formula & functional & remark & result \\
\hline
AlSb grown at 520 °C (anion share 0.5) with Zn at a doping level of 10^18.7 cm⁻³ & our DFT code (r²SCAN) & an upper limit & log10 of the compensating charge per cm³ 12 \\
Ga-doped (10^19.9 cm⁻³) GeSi with x_Si = 5% and a growth temperature of 700 °C & VASP (PBEsol) & an upper limit & log10 of the compensating charge per cm³ 12 \\
MoS$_2$ grown at 475 °C (anion share 0.1) with Nb at a doping level of 10^19 cm⁻³ & HSE06 defect energies with mass action & an upper limit & log10 of the compensating charge per cm³ 12 \\
GaSb grown at 450 °C (anion share 0.55) with Be at a doping level of 10^18.4 cm⁻³ & HSE (33% exact exchange) defect energies in mass action & an upper limit & log10 of the compensating charge per cm³ 12 \\
CuGaS$_2$–CuAlS$_2$ mixed crystal with 40% CuAlS$_2$ and Zn impurities at a density of 10^15 cm⁻³ (growth conditions: 850 °C, anion share 1, copper share 1) & VASP (PBEsol) & - & log10 of the compensating charge per cm³ 17.15; supersaturation -1.40 eV \\
SnS doped to 10^18 cm⁻³ with sodium, grown at 500 °C in 10^−2.5 bar of hydrogen with the anion chemical potential a fraction 1 of the way from the anion-poor to the anion-rich limit, and subsequently annealed at 275 °C & VASP (PBEsol) & hydrogen from H2 or its compound with the anion, whichever gives it the lower chemical potential; an upper limit & log10 of the compensating charge per cm³ 12 \\
crystal of silicon grown at 1200 °C with gallium impurities at a density of 10^16 cm⁻³ & VASP (PBEsol) & an upper limit & log10 of the compensating charge per cm³ 12 \\
SnS with 30% SnSe, doped with 10^19.6 cm⁻³ Na, grown at 300 °C with anion share 1 & VASP (PBEsol) & an upper limit & log10 of the compensating charge per cm³ 12 \\
crystal of silicon grown at 700 °C with boron impurities at a density of 10^20.04 cm⁻³ & our DFT code (r²SCAN) & an upper limit & log10 of the compensating charge per cm³ 12 \\
silicon–germanium containing 15% germanium and 10^18.4 boron atoms/cm³, annealed at 900 °C following growth at 900 °C in a hydrogen ambient of 10^−4 bar & HSE (25% exact exchange in Si, 33% in Ge) defect energies in mass action & an upper limit & log10 of the compensating charge per cm³ 12 \\
Cu$_2$O grown at 600 °C (anion share 1) with Li at a doping level of 10^15 cm⁻³ & VASP (PBEsol with hybrid band edges) & - & log10 of the compensating charge per cm³ 18.15; supersaturation -0.914 eV \\
ZnTe grown at 700 °C (anion share 0.6) with P at a doping level of 10^16.5 cm⁻³ & VASP (PBEsol with hybrid band edges) & an upper limit & log10 of the compensating charge per cm³ 12 \\
WSe$_2$ doped to 10^19.6 cm⁻³ with niobium, grown at 600 °C in 10^−3.5 bar of hydrogen with the anion chemical potential a fraction 0.3 of the way from the anion-poor to the anion-rich limit, and subsequently annealed at 425 °C & VASP (PBEsol with hybrid band edges) & an upper limit & log10 of the compensating charge per cm³ 12 \\
hexagonal 4H-SiC with Al at a doping level of 10^18.35 cm⁻³ (growth conditions: 1200 °C, anion share 1) & our DFT code (r²SCAN) & an upper limit & log10 of the compensating charge per cm³ 12 \\
InAs with 47% GaAs, doped with 10^17.3 cm⁻³ Be, grown at 500 °C with anion share 0.65 & our DFT code (r²SCAN) & an upper limit & log10 of the compensating charge per cm³ 12 \\
ZnTe grown at 500 °C (anion share 0.6) with P at a doping level of 10^17.5 cm⁻³ & HSE (33% exact exchange) defect energies in mass action & an upper limit & log10 of the compensating charge per cm³ 12 \\
CuGaSe$_2$–CuInSe$_2$ mixed crystal with 40% CuInSe$_2$ and Li impurities at a density of 10^19 cm⁻³ (growth conditions: 950 °C, anion share 1, copper share 1) & VASP (PBEsol) & - & log10 of the compensating charge per cm³ 20.2; supersaturation -0.735 eV \\
Cu$_2$O co-doped with 10^15 cm⁻³ N and 10^20.7 cm⁻³ Ag and grown at 1100 °C with an anion share of 0.85 & HSE06 defect energies in mass-action equilibrium & - & log10 of the compensating charge per cm³ 15.53 \\
GaSb grown at 600 °C (anion share 0.5) with Mg at a doping level of 10^18.95 cm⁻³ & our DFT code (r²SCAN) & an upper limit & log10 of the compensating charge per cm³ 12 \\
crystal of ZnSe grown under hydrogen at 10^0 bar, anion share 0.31 and a temperature of 300 °C, with nitrogen doping of 10^19.4 per cm³ & VASP (PBEsol) & an upper limit & log10 of the compensating charge per cm³ 12 \\
As-doped (10^18.2 cm⁻³) ZnTe alloyed with 10% CdTe and grown at 800 °C with an anion share of 0.4 & our DFT code (r²SCAN) & an upper limit & log10 of the compensating charge per cm³ 12 \\
GaAs, doped with 10^15.4 cm⁻³ C, grown at 480 °C with anion share 0.8 & VASP (PBEsol) & an upper limit & log10 of the compensating charge per cm³ 12; log10 of the solubility per cm³ 10.00 \\
GaP grown at 900 °C (anion share 0.6) with Be at a doping level of 10^17 cm⁻³ & our DFT code (r²SCAN) & an upper limit & log10 of the compensating charge per cm³ 12 \\
germanium containing 10^19.4 Ga atoms/cm³ and 10^20 Sn atoms/cm³ as grown in a 10^0 bar hydrogen ambient at 610 °C & our DFT code (r²SCAN) & an upper limit & log10 of the compensating charge per cm³ 12 \\